DFT results

Tb2SeS2 (space group Immm) by r2SCAN meta-GGA => lattice thermal conductivity in its best direction at 300 K by the Boltzmann equation in r2SCAN 7.49 W/(m K)
AgCuZnSiTe4 (space group I-4), temperature: 300 by r2SCAN meta-GGA => lattice thermal conductivity in its best direction at 300 K by the Boltzmann equation in r2SCAN 3.41 W/(m K), mean lattice thermal conductivity with one isotope of each element at 300 K by the Boltzmann equation in r2SCAN 3.28 W/(m K), share of the heat-carrying phonons' scattering that is by four-phonon collisions at 300 K by the Boltzmann equation in r2SCAN 16.5 %, free path beyond which half of the heat is carried at 300 K by the Boltzmann equation in r2SCAN 99.9 nm, lattice thermal conductivity along a at 300 K by the Boltzmann equation in r2SCAN 3.41 W/(m K), lattice thermal conductivity along b at 300 K by the Boltzmann equation in r2SCAN 3.41 W/(m K)
Rb₃Ag₃P₂ (space group R3̄m) by r²SCAN+rVV10 => lattice thermal conductivity in its best direction at 300 K by the Boltzmann equation in r2SCAN 0.92 W/(m K)
Pb₃GeO₅ (space group P2₁) by r2SCAN meta-GGA => lattice thermal conductivity in its best direction at 300 K by the Boltzmann equation in r2SCAN 1.00 W/(m K)
CdIn₂SiAs₄ (space group I4̄2m) by r²SCAN+rVV10 => lattice thermal conductivity in its best direction at 300 K by the Boltzmann equation in r2SCAN 8.98 W/(m K)
Pr₃O₄Br (space group Cmcm) by r2SCAN meta-GGA => lattice thermal conductivity in its best direction at 300 K by the Boltzmann equation in r2SCAN 5.61 W/(m K), share of the lattice thermal conductivity in r2SCAN at 300 K that is left in grains of 50 nm 72.3 %
CaMg₂P₂ (space group P3̄m1) by r2SCAN meta-GGA => lattice thermal conductivity in its best direction at 300 K by the Boltzmann equation in r2SCAN 8.64 W/(m K)
In₂CTe (space group I4̄2d) by r2SCAN meta-GGA => lattice thermal conductivity in its best direction at 300 K by the Boltzmann equation in r2SCAN 7.54 W/(m K)
BaSrMgP₂ (space group Cmc2₁) by r²SCAN+rVV10 => lattice thermal conductivity in its best direction at 300 K by the Boltzmann equation in r2SCAN 3.92 W/(m K)
Sr₄Se₃S (space group R3̄m) by r²SCAN+rVV10 => lattice thermal conductivity in its best direction at 300 K by the Boltzmann equation in r2SCAN 9.08 W/(m K)
GaAlSb₂ (space group R3m) by r2SCAN meta-GGA => lattice thermal conductivity in its best direction at 300 K by the Boltzmann equation in r2SCAN 42.00 W/(m K)
wurtz-stannite Ag₂CdGeS₄ by r²SCAN+rVV10 => lattice thermal conductivity in its best direction at 300 K by the Boltzmann equation in r2SCAN 0.73 W/(m K)